Calculated properties

crystal	system	method	highest occupied MO energy [eV]	LUMO energy (may be a diffuse state) [eV]	continuum-model energy of solvation [kJ mol⁻¹]	dipole moment relative to the centre of mass [D]
[Zr(C2H4NO2)(OH)2(H2O)3]+ in water	pentagonal bipyramidal, singlet, ligand bound by 1 amine N and 1 carboxyl O; ligand, in any protonation state: glycinate	ωB97M-V/SMD//B3LYP-D4 with no outer waters	-10.438	0.457	-417.0	20.24